PET-OMat-S (machine-learned potential) predicts that a neutral Va_Si center (next to 6 Hf and 2 Si) in C49 HfSi2 (Cmcm) (30-atom simulation cell, Si-rich chemical potentials) has a defect formation energy of 0.8 eV.